Calculated properties

(10-10) Ta2Ni3Al surface (No. 194), 8.4 Å slab by DFT-PBEsol → density of states N(E) averaged over approximately EF ± 0.2 eV 1.400 states/eV per atom
(11-20) Ba2MgAu6Si surface (No. 166), 13.5 Å slab by DFT-PBEsol → density of states N(E) averaged over approximately EF ± 0.2 eV 0.397 states/eV per atom
(010) TaSn2 surface (No. 70), 9.8 Å slab by DFT (LDA) → density of states N(E) averaged over approximately EF ± 0.2 eV 0.649 states/eV per atom
WPt3Cu2 (No. 123) by DFT-PBEsol → density of states N(E) averaged over approximately EF ± 0.2 eV 0.576 states/eV per atom
(10-10) La3In2Ge surface (No. 164), 4.7 Å slab by AM05 → density of states N(E) averaged over approximately EF ± 0.2 eV 1.419 states/eV per atom
SrPdAl3, (100)-oriented film, thickness: approx. 13 Å by DFT (r2SCAN) (remark: doubtful) → density of states N(E) averaged over approximately EF ± 0.2 eV 0.457 states/eV per atom
Cu3Al (No. 194) by MGGAC → density of states N(E) averaged over approximately EF ± 0.2 eV 0.297 states/eV per atom
Rh2AgGa2 (No. 127) by r2SCAN+D3(BJ)-ATM → density of states N(E) averaged over approximately EF ± 0.2 eV 0.339 states/eV per atom
AlB2, (10-11) film, about 10 Å thick, with Mn for the outermost Al by DFT-PBEsol → density of states N(E) averaged over approximately EF ± 0.2 eV 0.296 states/eV per atom, spin polarization ratio near the Fermi energy -28.88 %, largest local spin magnetic moment μ_spin 2.939 μ_B
ZrTiGe (I4/mmm), (001) surface, 7.4 Å film by optB88-vdW → density of states N(E) averaged over approximately EF ± 0.2 eV 1.243 states/eV per atom
(110) CaLaNiCu surface (No. 38), 7.1 Å slab by optPBE-vdW → density of states N(E) averaged over approximately EF ± 0.2 eV 0.704 states/eV per atom
CaLa4Zn5 (No. 123) by r2SCAN+SOC → density of states N(E) averaged over approximately EF ± 0.2 eV 0.870 states/eV per atom
W (Pm-3n), (311) surface, 5.1 Å film by DFT-PBEsol → density of states N(E) averaged over approximately EF ± 0.2 eV 1.073 states/eV per atom
(010) ZrPdGe surface (No. 11), 5.9 Å slab by v2-sregTM → density of states N(E) averaged over approximately EF ± 0.2 eV 0.631 states/eV per atom
NbNiTe5 (No. 63), freestanding sheet, 1L by HSEsol → density of states N(E) averaged over approximately EF ± 0.2 eV 0.222 states/eV per atom
(100) TiCo5 surface (No. 65), 5.2 Å slab by BEEF-vdW (remark: doubtful) → density of states N(E) averaged over approximately EF ± 0.2 eV 1.414 states/eV per atom, spin polarization ratio near the Fermi energy -62.57 %, largest local spin magnetic moment μ_spin 1.749 μ_B
Y2TeSe (P4mm), (110) surface, 8.7 Å film by DFT-PBEsol → density of states N(E) averaged over approximately EF ± 0.2 eV 0.467 states/eV per atom
(100) CaCu2Zn2 surface (No. 139), 6.2 Å slab by BLYP → density of states N(E) averaged over approximately EF ± 0.2 eV 0.392 states/eV per atom
ordered Hf0.5Ti0.5Ag (No. 99) by hybrid DFT (HSE06) → density of states N(E) averaged over approximately EF ± 0.2 eV 0.451 states/eV per atom, average vF 4.948 10⁵ m/s
(010) Ta3W2Mo2 surface (No. 2), 17.9 Å slab by vdW-DF3-opt1 → density of states N(E) averaged over approximately EF ± 0.2 eV 0.686 states/eV per atom
(001) Fe3Co2 surface (No. 139), 14.1 Å slab by BEEF-vdW → density of states N(E) averaged over approximately EF ± 0.2 eV 0.872 states/eV per atom, spin polarization ratio near the Fermi energy -68.29 %, largest local spin magnetic moment μ_spin 2.911 μ_B
(110) MnCu2Ga surface (No. 225), 6.2 Å slab by DFT-PBEsol → density of states N(E) averaged over approximately EF ± 0.2 eV 0.442 states/eV per atom, largest local spin magnetic moment μ_spin 3.786 μ_B
(10-10) BaRh2In surface (No. 194), 4.0 Å slab by optB88-vdW (remark: doubtful) → density of states N(E) averaged over approximately EF ± 0.2 eV 1.300 states/eV per atom
(11-20) Nb4ZnSnC2 surface (No. 187), 6.3 Å slab by hybrid DFT (HSE06) → density of states N(E) averaged over approximately EF ± 0.2 eV 0.531 states/eV per atom
(110) Heusler ScAu2Al surface, 11.5 Å slab by r2SCAN+D3(BJ) → density of states N(E) averaged over approximately EF ± 0.2 eV 0.469 states/eV per atom
(100) Rh2ZnIn2 surface (No. 127), 9.8 Å slab by vdW-DF2 → density of states N(E) averaged over approximately EF ± 0.2 eV 0.575 states/eV per atom
(001) Ca4Mg surface (No. 87), 10.0 Å slab by DFT-PBEsol → density of states N(E) averaged over approximately EF ± 0.2 eV 1.254 states/eV per atom
ordered Si0.5Sn0.5 (No. 69) by r2SCAN+SOC → density of states N(E) averaged over approximately EF ± 0.2 eV 0.055 states/eV per atom
(100) GdCr2Si2 surface (No. 139), 3.8 Å slab by DFT-PBEsol → density of states N(E) averaged over approximately EF ± 0.2 eV 0.998 states/eV per atom, largest local spin magnetic moment μ_spin 6.956 μ_B
CaMgAuIn, (110) film, about 12 Å thick (on the ordered crystal's own axes), with Al for the outermost In by hybrid DFT (HSE06) → density of states N(E) averaged over approximately EF ± 0.2 eV 0.413 states/eV per atom
(101) Nb5WMn4 surface (No. 123), 12.0 Å slab by DFT-PBEsol → density of states N(E) averaged over approximately EF ± 0.2 eV 0.738 states/eV per atom, spin polarization ratio near the Fermi energy -3.35 %, largest local spin magnetic moment μ_spin 3.555 μ_B
HfZrTaS6 (No. 149), freestanding sheet, 1L by r2SCAN+SOC → density of states N(E) averaged over approximately EF ± 0.2 eV 0.417 states/eV per atom